DFT results

cubic SrF2(110)/tetragonal Ga2AsP(100) [zincblende (110)] interface / r2SCAN+rVV10 / interfacial work of separation: 0.790 J m-2 / shortest interfacial contact distance: 2.03 Å / interfacial dipole shift: -2.90 eV
W(110) on N-terminated ε-Fe2N-structured Ta2N(11−21) / r2SCAN+rVV10 / interfacial work of separation: 3.91 J m-2 / work of adhesion (lesser of the work of separation and twice the metal surface energy): 3.91 J m-2 / Young contact angle θY: 90.0 deg / vertical distance across the interface: 1.39 Å
monazite NdPO4(010)/orthorhombic P(010) interface / r2SCAN+rVV10 / interfacial work of separation: 0.343 J m-2 / shortest interfacial contact distance: 3.01 Å / interfacial dipole shift: 0.197 eV
V(110) on orthorhombic perovskite-structured CaZrO3(001) / r2SCAN+rVV10 (remark: this method failed a lab check: a work of adhesion's change between two substrates) / interfacial work of separation: 2.57 J m-2 / work of adhesion (lesser of the work of separation and twice the metal surface energy): 2.57 J m-2 / Young contact angle θY: 97.0 deg
Fm-3m PbS(110) on P21/c SrBiO3(010) / r2SCAN+rVV10 / interfacial work of separation: 0.964 J m-2 / shortest interfacial contact distance: 1.67 Å / interfacial dipole shift: 0.531 eV
cubic SrO(100)/orthorhombic K2S3(010) interface / r2SCAN+rVV10 / interfacial work of separation: 0.478 J m-2 / shortest interfacial contact distance: 2.76 Å / interfacial dipole shift: 0.465 eV
fcc Al(100)/rhombohedral BaGeF6(10-10) interface, lattice match 4 / r2SCAN+rVV10 (remark: this method failed a lab check: work of separation) / interfacial work of separation: 0.214 J m-2
Ni(001) on TaN-terminated TaN(11−21) (ε-TaN type) / r2SCAN+rVV10 / interfacial work of separation: 3.57 J m-2 / work of adhesion (lesser of the work of separation and twice the metal surface energy): 3.57 J m-2 / Young contact angle θY: 77.1 deg / vertical distance across the interface: 1.82 Å